Computed values

DFT (PBEsol) gives ZrHf4N5 (I4/m) a bulk modulus B0 of 282 GPa. r2SCAN meta-GGA predicts that Sc3MgIn (Cmcm) has a bulk modulus B0 of 62 GPa. r2SCAN meta-GGA gives Al6PtTb2Si4 (R-3m) a bulk modulus B0 of 93 GPa. r²SCAN+rVV10 predicts that SnPb3Te4 (R-3m) has a bulk modulus B0 of 45 GPa. r2SCAN meta-GGA gives langasite-type Fe3Ba3SbSi2O14 a bulk modulus B0 of 97 GPa. r2SCAN meta-GGA gives AlTi6Ge (P-6m2) a bulk modulus B0 of 128 GPa. r2SCAN meta-GGA predicts that NbZr2C3 (Pnma) has a bulk modulus B0 of 257 GPa. r2SCAN meta-GGA predicts that CaBr4 (P-1) has a bulk modulus B0 of 16 GPa. r²SCAN+U predicts that γ-WFe2O6 has a bulk modulus B0 of 174 GPa. r²SCAN+rVV10 predicts that As3Se2 (R-3m) has a bulk modulus B0 of 42 GPa. r2SCAN meta-GGA gives Mo2As3P (Cm) a bulk modulus B0 of 160 GPa. r2SCAN meta-GGA gives CoTmSi2 (Cmcm) a bulk modulus B0 of 139 GPa.